Within DFT-r2SCAN, the (101) surface of Cr2Rh3Zn in P4/mmm (8.5 Å film) is found to have an E_surf of 2.23 J/m^2.

Within PET-OMAD-S (machine-learned potential), a (010)-oriented surface of ScBi3Se6 in P2_1/m, No. 11 (slab thickness = 8.0 Å) is found to have an E_surf of 0.36 J/m^2.

Within r2SCAN+D4, a (11-20)-oriented surface of SrHOI in P6_3mc, No. 186 (slab thickness = 10.5 Å) is found to have an E_surf of 0.37 J/m^2.

Within DFT-HSE06, a (100)-oriented surface of In5GaSb6 in C2, No. 5 (slab thickness = 13.7 Å) (remark: doubtful: it includes the strain energy of another functional's geometry) is found to have an E_surf of 0.43 J/m^2.

A (11-20)-oriented surface of Ga3NPSb in P3m1, No. 156 (slab thickness = 7.5 Å) was studied in DFT-PBEsol, where its E_surf equals 0.23 J/m^2.

Within r2SCAN+rVV10, a (100)-oriented surface of Fe2Al in I4/mmm, No. 139 (slab thickness = 5.7 Å) (remark: doubtful: it includes the strain energy of another functional's geometry) is found to have an E_surf of 2.52 J/m^2.

A (10-10)-oriented surface of WRh3 in P6_3/mmc, No. 194 (slab thickness = 14.1 Å) was studied in DFT-HSE06 (remark: doubtful: it includes the strain energy of another functional's geometry), where its E_surf equals 2.65 J/m^2.

A (001)-oriented surface of AgAs2 in P2_1/c, No. 14 (slab thickness = 11.6 Å) was studied in DFT-r2SCAN, where its E_surf equals 0.78 J/m^2.

A (10-10)-oriented surface of PtAs in P6_3/mmc, No. 194 (slab thickness = 10.1 Å) was studied in DFT-HSE06 (remark: doubtful: it includes the strain energy of another functional's geometry), where its E_surf equals 0.61 J/m^2.

A (100)-oriented surface of SrRuSn3 in I4mm, No. 107 (slab thickness = 7.2 Å) was studied in r2SCAN+SOC, where its E_surf equals 0.80 J/m^2.

Within OFR2, a (100)-oriented surface of Ta4Mo in I4/m, No. 87 (slab thickness = 18.2 Å) (remark: doubtful: it includes the strain energy of another functional's geometry) is found to have an E_surf of 2.98 J/m^2.

Within SevenNet-0 (machine-learned potential), a (11-20)-oriented surface of Ta4Al2CN in P-3m1, No. 164 (slab thickness = 6.0 Å) is found to have an E_surf of 2.18 J/m^2.